{"formula": "Si2N2O (amorphous)", "case": "reaction Si-O + H2O → Si-OH + H-O of one molecule with one Si-O bond, scissile bond of 1.63 Å chosen to give a low-energy transition structure, attacked Si center bearing 3 O and 1 N, departing O 2-fold coordinated by Si with a bond angle of 122°", "xc": "rev-vdW-DF2 on r2SCAN+rVV10 geometries", "remark": "barely checked against measurements; a learned potential made the glass; probably about 0.2 eV too low, to judge by coupled cluster on molecules; the attacked bond doesn't fully break", "barrier height ΔE‡ relative to the infinitely separated molecule and glass [eV]": 0.13, "barrier height from the molecule's lowest-energy configuration adjacent to the bond [eV]": 0.72}
{"formula": "non-crystalline SiOₓ of composition x = 1.75 (Si40O70 cell)", "case": "reaction Si-Si + HF → Si-F + H-Si of one molecule with one Si-Si bond, attack at Si bearing 3 O and 1 Si, leaving Si bearing 3 O and 1 Si at 107°, 110° and 112° to the reacting bond, one 2.37 Å bond chosen for low transition-state energy", "xc": "rev-vdW-DF2 on r2SCAN+rVV10 geometries", "remark": "barely checked against measurements; the glass is a bond-switching model; other bonds change too; probably about 0.2 eV too low, to judge by coupled cluster on molecules; the highest of 2 saddles; a higher saddle may lie on the way", "barrier height ΔE‡ relative to the infinitely separated molecule and glass [eV]": 1.10, "barrier height from the molecule's lowest-energy configuration adjacent to the bond [eV]": 1.50}
{"formula": "amorphous carbon-doped silicon oxide (SiCOH) with a methyl/Si molar ratio of one third (represented by Si30C10O55H30)", "case": "reaction Si-O + HF → Si-F + H-O of one molecule with one Si-O bond, one typical bond, r = 1.6 Å, θ(Si–O–Si) = 164°, nearest neighbors of attacked Si: 4 O, of leaving O: 2 Si", "xc": "PBE0-D3(BJ) on r2SCAN+rVV10 geometries", "remark": "barely checked against measurements; the glass is a bond-switching model; probably about 0.2 eV too low, to judge by coupled cluster on molecules; the highest of 2 saddles; a higher saddle may lie on the way", "barrier height ΔE‡ relative to the infinitely separated molecule and glass [eV]": 1.12, "barrier height from the molecule's lowest-energy configuration adjacent to the bond [eV]": 1.47}
{"formula": "pristine Ru(0001)", "case": "reaction [C5H7O2]* + Ru(PhEt)(Et-chd) → [C5H7O2]Ru(PhEt)* + Et-chd (Ru(PhEt)(Et-chd) = (1-ethyl-1,4-cyclohexadiene)(ethylbenzene)ruthenium) at a full inhibitor layer of acetylacetone (enol) (bound by Hacac → C5H7O2* + ½ H2; 2.5 per nm²), 1.57 nm² periodic slab model", "xc": "optB88-vdW//r2SCAN+rVV10", "remark": "not checked against measurements; from a constrained structure, not a true saddle; the constraint may raise the top; the true top may be higher", "energy of the transition state with respect to the separated reactants [eV]": 1.41, "ΔE‡ (from the adsorbed state) [eV]": 2.65}